## RbCd4P2As (space group R-3m), neutral H interstitial, 32-atom cell
HSE results
computed largest energy gap near the Fermi level: 0.322 eV
computed ε(lowest unoccupied) − ε(highest occupied): 0.000 eV

## Fe3Al (space group P4/mmm)
rMS-RPBEl results
D(E) averaged from about 0.4 eV below to about 0.4 eV above EF: 0.680 states/eV per atom
electron spin polarization in an energy window around EF: -26.60 %
largest atomic spin magnetic moment: 2.481 μ_B
experiment: Fe3Al (Fm-3m): ordered moment 2.14 μB (for Fe, Fe I site)

## InVO4-V, substitutional Se on the vanadium site (Se(V)), on 1 of 4 sublattice sites
HSE results
remark: doubtful: a missing or small moment may come from starting with too little spin, or none
computed largest energy gap near the Fermi level: 2.954 eV
computed ε(lowest unoccupied) − ε(highest occupied): 0.000 eV

## Zn2TaN3 (space group Cmc2_1, no. 36), (100) facet, 14.6 Å slab
HISS results
VBM depth below vacuum: 6.6 eV

## ScAgSn (space group P-6m2)
vdW-DF results
computed energy band gap: 0.0 eV

## Mg3Cd3S4Te2 (space group P3m1, no. 156), substitutional Se on the Te site (Se(Te)) (next to 1 Cd and 3 Mg), on 1 of 8 sublattice sites
r²SCAN results
ΔE_sub: -0.9 eV

## Mg4Au3Cu (space group R-3m), (11-20) surface, 6.8 Å film
HSE results
remark: doubtful: it includes the strain energy of another functional's geometry
surface energy γ: 0.9 J/m2

## KNaZnSe2, (001)-oriented film, roughly 8 angstroms thick, using the ordered phase's crystallographic axes
LDA results
VBM depth below vacuum: 4.8 eV

## MgYCu2 (space group Fm-3m, no. 225), (110) facet, 7.0 Å slab
MGGAC results
remark: doubtful
D(E) averaged from about 0.2 eV below to about 0.2 eV above EF: 0.576 states/eV per atom

## Pd, Pt at a substitutional site (Pt(Pd)), on 1 of 27 sublattice sites
r²SCAN results
lattice constant a: 3.912 Å
mean dopant–neighbour distance over the 12 closest atoms: 2.767 Å
change in average atomic volume: 0.046 %

## SrAgO2 (space group P4/mmm, no. 123)
r²SCAN results
D(E) averaged from about 0.4 eV below to about 0.4 eV above EF: 0.145 states/eV per atom

## Zr3S (space group I-4)
mBEEF results
D(E) averaged from about 0.4 eV below to about 0.4 eV above EF: 0.755 states/eV per atom

## Sc6WSb2 (space group P31m, no. 157), substitutional Y on the Sc site (Y(Sc)) (11-fold site), on 1 of 18 sublattice sites
r²SCAN results
lattice constant a: 7.627 Å
c-axis length: 4.147 Å
mean dopant–neighbour distance over the 11 closest atoms: 3.301 Å
change in average atomic volume: 1.209 %

## Cu4C4N4Se3S (space group Cm, no. 8)
GGA-PBEsol results
formation energy from the elements: 0.3 eV per atom

## MoTe2 (space group P63mc), sheet, 1 layer
r²SCAN results
VBM depth below vacuum: 5.0 eV
experiment: MoTe2 (P63/mmc): ionisation energy 4.9 eV ((0001) face, photoemission)

## MnFe2Ni3 (space group P4/mmm, no. 123), substitutional Au on the Ni site (Au(Ni)) (site 4 of 4), 16.7% Au doping
AM05 results
remark: doubtful: the run may have ended in a false, metastable or unconverged electronic or spin state
D(E) averaged from about 0.4 eV below to about 0.4 eV above EF: 2.240 states/eV per atom
cell spin magnetic moment: 0.002 μ_B
largest atomic spin magnetic moment: 0.001 μ_B

## Zr4InC2Se (space group P-6m2, no. 187), neutral In vacancy (V(In)), calculated in a cell of 32 atoms
TM results
D(E) averaged from about 0.4 eV below to about 0.4 eV above EF: 0.358 states/eV per atom

## TiV (space group P4/nmm, no. 129), (001) facet, 12.9 Å slab
r²SCAN results
D(E) averaged from about 0.2 eV below to about 0.2 eV above EF: 1.513 states/eV per atom

## Ca2PtAu (space group P4/mmm, no. 123), (110) facet, 9.9 Å slab
GGA-PBEsol results
surface energy γ: 0.8 J/m2

## Zr5TiN6 (space group C2/m, no. 12), substitutional Hf on the Zr site (Hf(Zr)) (site 1 of 3), on 1 of 15 sublattice sites
r²SCAN results
D(E) averaged from about 0.4 eV below to about 0.4 eV above EF: 0.372 states/eV per atom

## Ba4Sr5Ir (space group I4/mmm, no. 139), neutral Ba vacancy (V(Ba)), calculated in a cell of 30 atoms
r²SCAN results
average outward displacement of the defect's nearest neighbors: -0.042 Å
maximum host-atom displacement Δr_max: 0.169 Å

## Co11Cu3 (space group P-6m2, no. 187)
EAM (force field) results
elastic modulus C44: 57.98 GPa
Poisson's ratio (Voigt–Reuss–Hill average): 0.329

## SrTa2O6 (space group P-31m, no. 162), (11-20) facet, 5.3 Å slab
HSE results
computed energy band gap: 6.0 eV
experiment: bulk SrTa2O6 (phase not stated): band gap 4.4 eV (powder)

## Mg3IrCu (space group Cmcm), (100) surface, 8.9 Å film
r2SCAN+SOC results
remark: doubtful
D(E) averaged from about 0.2 eV below to about 0.2 eV above EF: 0.454 states/eV per atom